{"compound": "ordered TiGe0.25Si1.75", "space_group": "#5", "system": "Hf_{Ti} defect (next to 10 Si), 25% Hf substitution", "method": "BLYP", "density of states within about 0.4 eV of the Fermi energy [states/eV per atom]": 0.364}
{"compound": "WTeS", "space_group": "#12", "system": "sheet, 1-layer-thick film", "method": "RPBE", "ionization energy [eV]": 4.56}
{"compound": "MgAg3", "space_group": "#139", "system": "(100)-oriented surface, 8.1 Å thick film", "method": "PET-OMAD-S (machine-learned potential)", "surface formation energy [J/m²]": 1.13}
{"compound": "ordered Ta0.5Nb0.5Se4", "space_group": "#89", "system": "(100)-oriented surface, 18.0 Å thick film", "method": "PBE", "surface formation energy [J/m²]": 0.05}
{"compound": "Mo2Co2Ni", "space_group": "#139", "method": "PET-OMat-S (machine-learned potential)", "single-crystal elastic constant C44 [GPa]": 88.55, "Poisson's ratio ν_H in the Hill approximation": 0.376, "longitudinal wave speed c_L in a polycrystal [km/s]": 5.625, "transverse acoustic velocity v_T in polycrystalline form [km/s]": 2.508, "elastic Debye temperature θ_D [K]": 360.1}
{"compound": "CsCNS", "space_group": "#62", "system": "(100)-oriented surface, 15.9 Å thick film", "method": "LDA", "remark": "doubtful: it includes the strain energy of another functional's geometry", "surface formation energy [J/m²]": 0.19}
{"compound": "Si4H", "system": "sheet, Cl-terminated in place of the outermost H", "method": "PBEsol", "computed minimum direct band gap [eV]": 1.123}
{"compound": "CdTe", "system": "(110)-oriented surface, 13.8 Å thick film", "method": "PBEsol", "computed bandgap [eV]": 1.20, "experiment": "bulk CdTe (F-43m): band gap 1.56 eV (0 K)"}
{"compound": "Co2AgCu", "space_group": "#99", "method": "r²SCAN", "remark": "doubtful: it includes the strain energy of another functional's geometry", "ΔH_f [eV atom⁻¹]": 0.21}
{"compound": "wurtzite GaN", "space_group": "P63mc", "system": "(10-10) surface, 11.0 Å film", "method": "HSE06@PBE", "ionization energy [eV]": 6.53, "experiment": "GaN (P63mc): ionisation energy 7.5 eV (p-type; sum of electron affinity and band gap)"}
{"compound": "Zr2N2S", "space_group": "#194", "system": "neutral Zr_{i} defect, 40-atom supercell", "method": "PBE", "remark": "doubtful", "total spin moment m_s of the cell [μ_B]": 0.174, "maximum site-projected spin moment [μ_B]": 0.050}
{"compound": "ordered Sc0.5In0.5N", "space_group": "#31", "system": "neutral Vac_{Sc} defect, 32-atom supercell", "method": "r²SCAN", "computed largest gap near E_F [eV]": 0.485, "computed HOMO-LUMO gap [eV]": 0.440}
{"compound": "CdZnAsI", "space_group": "#160", "system": "(11-20)-oriented surface, 8.9 Å thick film", "method": "PBEsol", "ionization energy [eV]": 5.24}
{"compound": "In2Ga2AlAs5", "space_group": "Imm2", "method": "PET-OMAD-S (machine-learned potential)", "remark": "without LO-TO splitting", "top zone-centre optical mode [cm-1]": 356}
{"compound": "IrNi3", "space_group": "#166", "system": "(11-20)-oriented surface, 6.5 Å thick film", "method": "r2SCAN+rVV10", "magnetic moment per atom [μ_B/atom]": 0.80}
{"compound": "NiAs-type MgTe", "system": "(10-10)-oriented surface, 18.1 Å thick film", "method": "HSE06", "EA [eV]": 4.29}
{"compound": "ordered Hg0.5Zn0.5S", "space_group": "#156", "system": "(11-20)-oriented surface, 5.9 Å thick film", "method": "HSE06@PBE", "computed bandgap [eV]": 2.80}
{"compound": "ordered Fe2Sb0.5As0.5", "space_group": "#99", "system": "neutral Sb_{As} defect, 24-atom supercell", "method": "PBEsol", "density of states within about 0.4 eV of the Fermi energy [states/eV per atom]": 1.009, "spin polarisation near the Fermi level [%]": -29.98, "maximum site-projected spin moment [μ_B]": 2.346}
{"compound": "RhPd2", "space_group": "#12", "system": "(100)-oriented surface, 20.2 Å thick film", "method": "MACE-MPA-0 (machine-learned potential)", "surface formation energy [J/m²]": 1.69}
{"compound": "Mg2ZrO4", "space_group": "#122", "system": "N_{O} defect, 3.12% N substitution", "method": "r²SCAN", "lattice parameter along the a axis [Å]": 7.279, "lattice constant c [Å]": 7.201, "⟨d_NN⟩ (dopant site, 3-fold coordination) [Å]": 2.065, "relative change in volume per atom [%]": 0.587}
{"compound": "CdSn3O4", "system": "Ag_{Sn} defect (site 2 of 2) in a sheet, 16.7% Ag substitution", "method": "PBE", "density of states within about 0.4 eV of the Fermi energy [states/eV per atom]": 0.274}
{"compound": "PdTe2", "space_group": "#205", "system": "(111)-oriented surface, 7.6 Å thick film", "method": "r²SCAN", "computed bandgap [eV]": 0.00, "experiment": "bulk PdTe2 (C6, P-3m1): band gap 0 eV (a metal, no gap)"}
{"compound": "ZrGeSi2N4O2", "space_group": "#1", "method": "PBE", "mean nearest-neighbour (NN) distance of zirconium for a coordination number of 4 [Å]": 2.043}
{"compound": "KZnP", "space_group": "P63/mmc", "system": "neutral K vacancy, under -1% of biaxial strain in the (0001) plane, 24-atom cell, from the pure elements", "method": "vdW-DF-C09", "formation energy [eV]": 2.59}